First-principles data

| compound | symmetry | case | method | result |
|---|---|---|---|---|
| SnGeSe₄ | C2/m, monoclinic | - | optB88-vdW | shear modulus (Hill average) 15.24 GPa; Young's modulus (Hill average) 39.49 GPa; Poisson's ratio (Hill average) 0.296 |
| Ga3Al2P2Sb3 | R3m | +1% biaxial strain in the (0001) plane, other dimensions held | r2SCAN meta-GGA | energy relative to the unstrained cell 2.535 meV/atom; mean in-plane stress, positive in tension 1.566 GPa |